DFT results

- monoclinic (P21/c) ZrO2 with La on 3.12% of the cation sites, Gd on 3.12% of the cation sites and compensating vacancies on 1.56% of the O sites, stress-free, one quasi-random Zr30LaGdO63 cell: r²SCAN+rVV10 density 5.906 g/cm³, effective polar phonon frequency 337 cm-1
- (Al, Ta)-codoped t-HfO₂ (P42/nmc) with dopants on 6.25% and 6.25% of cation sites, respectively, epitaxially strained to the (001) plane of the polar phase at 0% biaxial strain, in its own lowest-energy orientation, single Hf₂₈Al₂Ta₂O₆₄ SQS: r²SCAN+rVV10 (remark: the tetragonal cell is distorted, and is tetragonal only on average) density 10.103 g/cm³, effective polar phonon frequency 279 cm-1
- wurtzite GaN with Be on 8.33% of the cation sites and O on 8.33% of the anion sites, stress-free, one quasi-random Ga44Be4N44O4 cell: r²SCAN+rVV10 density 5.944 g/cm³, effective polar phonon frequency (perpendicular to c) 512 cm-1, effective polar phonon frequency (along c) 500 cm-1
- tetragonal (P42/nmc) Hf0.5Zr0.5O2 with Y on 6.25% of the cation sites and Ta on 6.25% of the cation sites, clamped to the polar phase's (001) plane at -2% biaxial strain, in its own lowest orientation, one quasi-random Hf14Zr14Y2Ta2O64 cell: r²SCAN+rVV10 density 8.348 g/cm³, effective polar phonon frequency 189 cm-1